Simulation summary

formula	symmetry	case	theory	remark	result
single Zr-for-Ni substitution 0.3 Å under the mixed Ni–Si termination of NiSi(111)	-	off-site relaxation of Zr, indices for a cell with b < a < c	RPBE on rescaled rev-vdW-DF2 geometries	the same calculation in rev-vdW-DF2 missed its lab check on pure metals; a host atom moved far off its site; reference state: metastable, as a structure with a displaced host atom lies lower	energy of segregation from the corresponding site 4.0 Å deep to this site (negative if favorable) -2.00 eV
single O-for-Co substitution 0.9 Å under the mixed Co–Si termination of CoSi(100)	-	oxygen relaxes away from the ideal site	RPBE on rescaled rev-vdW-DF2 geometries	the same calculation in rev-vdW-DF2 missed its lab check on pure metals	energy of segregation from the corresponding site 4.3 Å deep to this site (negative if favorable) -2.53 eV
SiC	#186	aluminum occupying the silicon site at a single Shockley fault with (3,1) stacking on the (0001) plane, 4H polytype, Zhdanov stacking sequence running towards the silicon face, in the -1 charge state	r2SCAN (VASP)	not checked against measurements; uncertain by about 0.005 eV from the potential step across the fault	segregation energy (on the site nearest the fault plane, negative if bound, from the bulk's hexagonal site, from the side of the polar fault on which the guest's energy is lower) 0.012 eV; segregation energy (on the lowest site near the fault, negative if bound, from the bulk's hexagonal site, from the side of the polar fault on which the guest's energy is lower) -0.064 eV
InP	#216	Se_P at the (111) CTB, twinned by rotation, not reflection, net charge +1	HSE06 on r2SCAN geometries (VASP)	not checked against measurements; uncertain by about 0.005 eV from the potential step across the fault	dopant segregation energy at the site closest to the fault plane, taken from the side of the polar fault with the lower dopant energy, negative values meaning segregation is favored -0.006 eV
Rh	#225	Sb_Rh at the (111) intrinsic stacking fault	r2SCAN	not checked against measurements	E_seg at the site nearest the fault plane, negative for binding -0.099 eV
AlN	#186	interstitial H atom at the (11-20) PSF, fault vector 1/2[1-101], defect charge q = +1	HSE06 on r2SCAN geometries	not checked against measurements	segregation energy for the most stable site in the planar fault, with negative values meaning binding -0.743 eV
single Sc-for-Co substitution 0.7 Å under the terminating Si plane of CoSi2(111)	-	scandium relaxes away from the ideal site	RPBE on rescaled rev-vdW-DF2 geometries	the same calculation in rev-vdW-DF2 missed its lab check on pure metals; the thin clean slab is slightly more stable with its upper planes slid; metastable, as a structure with a displaced host atom lies lower; reference state: a host atom moved far off its site	energy of segregation from the corresponding site 3.8 Å deep to this site (negative if favorable) -1.12 eV
BN	#216	As_N at the (111) CTB, twinned by rotation, not reflection, net charge 0	PBEsol on r2SCAN geometries	not checked against measurements	E_seg at the site nearest the fault plane, negative for binding -0.180 eV